Calculated properties

r²SCAN run on Mg3N2O2V in R-3m finished: shear modulus G = 151 GPa, tensile modulus = 361 GPa
r²SCAN+rVV10 run on Bi2LiSbSn in R-3m finished: shear modulus G = 22 GPa, tensile modulus = 54 GPa
r²SCAN+rVV10 run on Ag2Ba2KLiPo2Te4 in Pmmn finished: shear modulus G = 21 GPa, tensile modulus = 51 GPa
r²SCAN run on Cu3InS4 in I-42m finished: shear modulus G = 21 GPa, tensile modulus = 58 GPa
r²SCAN run on Te3Y in Cmcm finished: shear modulus G = 20 GPa, tensile modulus = 50 GPa
r²SCAN+rVV10 run on wurtzite BeS in P63mc finished: shear modulus G = 69 GPa, tensile modulus = 168 GPa
r²SCAN run on clinopyroxene O3SiZn finished: shear modulus G = 52 GPa, tensile modulus = 130 GPa
r²SCAN run on CuLi2Sb in F-43m finished: shear modulus G = 39 GPa, tensile modulus = 96 GPa
r²SCAN+U run on KCoMn2O6 in C2/m finished: shear modulus G = 39 GPa, tensile modulus = 99 GPa
r²SCAN run on BNi3 in Pnma finished: shear modulus G = 90 GPa, tensile modulus = 241 GPa
r²SCAN+rVV10 run on Tl2InTaSe4 in I-42m finished: shear modulus G = 9 GPa, tensile modulus = 23 GPa
r²SCAN run on B5W3 in P-62m finished: shear modulus G = 227 GPa, tensile modulus = 558 GPa
r²SCAN+rVV10 run on PrS6Sb3 in P2_1/m finished: shear modulus G = 19 GPa, tensile modulus = 48 GPa
r²SCAN run on CoMn2 in P-3m1 finished: shear modulus G = 70 GPa, tensile modulus = 172 GPa
r²SCAN+rVV10 run on ordered Rb0.5K0.5Te in P-62m finished: shear modulus G = 6 GPa, tensile modulus = 16 GPa
r²SCAN run on CeO8Pd6 in Fm-3m finished: shear modulus G = 33 GPa, tensile modulus = 92 GPa